Simulation summary

According to PBEsol+U, Lu6UO12 in R-3 has an atomic volume of 13.2 Å3/atom.
At the HSE06 level, Sc2AuTl in P4/mmm shows a density of electronic states g(E) within roughly 0.2 eV on either side of the Fermi level of 0.485 states/eV per atom and an avg. Fermi velocity v_F of 4.854 10⁵ m/s.
At the vdW-DF2 level, trigonal HfMoSe₃Te in No. 156 shows a ΔH_f of -0.73 eV atom⁻¹.
According to r2SCAN+rVV10, monoclinic Ge₂S₄SnTe₂ in No. 8 has a ΔH_f of -0.23 eV atom⁻¹.
At the TASK level, trigonal Al₄In₂P₅Sb in No. 156 ((101̄0) in-plane biaxial strain of +1.5%) shows a calculated minimum direct energy gap of 1.422 eV.
At the PBEsol level, tetragonal Co₅Pd₄ in No. 139 shows a calculated energy gap of 0.00 eV.
According to HSE06, rhombohedral CdF₆Ir in No. 148 (at the lattice parameters of HgIrF₆) has a highest spin magnetic moment among all atomic sites of 0.632 μB.
In the lab, unstrained CrSi (P213) shows a band gap of 0 eV (metallic, no gap). At the PBEsol level, cubic CrSi (chromium monosilicide) in No. 198 (+3% (110) biaxial strain, out-of-plane dimension fixed) shows a calculated energy gap of 0.00 eV.
At the r2SCAN level, orthorhombic B₄Ta₃ in No. 71 shows a longest B bond length in the first coordination shell of 1.843 Å.
According to HSE06, Lu6Ga2N in Fm-3m has a ΔH_f of -0.64 eV atom⁻¹.
According to HSE06, rhombohedral BiO₂Yb in No. 166 (remark: 4f levels left out) has a calculated energy gap of 0.00 eV.
According to HSE06, NaLuRhSb in P-43m has a density of electronic states g(E) within roughly 0.4 eV on either side of the Fermi level of 0.155 states/eV per atom.
According to r2SCAN, tetragonal BaCoGe₂Pb in No. 107 has a ΔH_f of -0.22 eV atom⁻¹.
At the MACE-MPA-0 (machine-learned potential) level, monoclinic AlBiO₃ in No. 12 shows a ΔH_f of -2.20 eV atom⁻¹.
At the LDA level, monoclinic AlCa₂IrO₆ in No. 12 (remark: doubtful: it includes the strain energy of another functional's geometry) shows a ΔH_f of -2.81 eV atom⁻¹.
At the HISS level, Zr4HfAlN6 in C2/m (+0.5% biaxial strain in the (001) plane) shows an atomic volume of 12.8 Å3/atom.
According to SevenNet-l3i5 (machine-learned potential), tetragonal Ga₂LaSb in No. 123 (remark: without LO-TO splitting) has a top zone-centre optical mode of 114 cm-1.
At the PBEsol level, orthorhombic Cu₈In₅Ni in No. 38 shows an atomic volume of 14.7 Å3/atom.
At the r2SCAN level, orthorhombic AuLaSe₂ in No. 58 (remark: doubtful) shows a harmonic mean of the directional hole effective masses of 0.729 m_e.
According to MACE-MPA-0 (machine-learned potential), orthorhombic CaGaPt₂Y in No. 44 has a ΔH_f of -1.03 eV atom⁻¹.
At the r2SCAN level, ZrCo3Ge4 in Pm shows a calculated energy gap of 0.00 eV.
At the MACE-MPA-0 (machine-learned potential) level, rhombohedral Ga₂Ge₃Hf₅ in No. 166 shows a single-crystal elastic constant C44 of 82.02 GPa, a ν_H of 0.348, a longitudinal sound velocity v_l (polycrystalline) of 3.630 km s⁻¹, a polycrystalline transverse sound velocity of 1.752 km s⁻¹ and a Debye temperature derived from elastic moduli of 214.6 K.
According to r2SCAN, a 2D form of InS (indium(II) sulfide) has an E_vac − E_CBM of 4.37 eV.
According to PBEsol, rhombohedral Cd₃S₂Se₂Zn in No. 166 has a ΔH_f of -0.48 eV atom⁻¹.
According to LDA, monoclinic Cu₂Si₂Zn in No. 12 (at the lattice parameters of Ag₂ZnSi₂) has a density of electronic states g(E) within roughly 0.2 eV on either side of the Fermi level of 0.423 states/eV per atom.
At the LDA level, triclinic C₅H₁₀N₁₀O₂ in No. 2 (under 1 GPa) (remark: doubtful) shows a harmonic mean of the directional hole effective masses of 5.265 m_e.
According to PET-OMat-S (machine-learned potential), Ca2MnO3 in Immm (+2.4% uniaxial strain along [010]) has an atomic volume of 13.4 Å3/atom.
At the LDA+SOC level, tetragonal Pt₄S in No. 114 shows a calculated energy gap of 0.00 eV.
At the PBEsol level, UCoAl4 in P-62m (+3% uniaxial strain along [0001], other dimensions held) shows a density of electronic states g(E) within roughly 0.4 eV on either side of the Fermi level of 1.188 states/eV per atom, an electron spin polarization in an energy window around E_F of 47.94 %, a highest spin magnetic moment among all atomic sites of 1.500 μB, a strain energy per atom of 9.178 meV atom⁻¹ and a uniaxial stress (+ tensile, − compressive) of 5.928 GPa.
According to PBEsol, rhombohedral Mg₃S₄SeSn₂ in No. 160 has an average electron effective mass of 0.66 m_e.
At the SevenNet-0 (machine-learned potential) level, orthorhombic NiNb₂O₆ (nickel(II) niobate) in No. 65 (remark: not the ground state) shows a K_0 of 168 GPa.
At the r2SCAN level, Cu4TeSeS6 in P1 shows a mass density of 4.624 g/cm^3, an average nearest-neighbor distance of 2.279 Å, a unit-cell edge length a of 6.272 Å, a b lattice parameter of 6.275 Å, a cell parameter along the c axis of 7.195 Å and a mean bond length between the Cu site and its 4 nearest neighbours of 2.321 Å.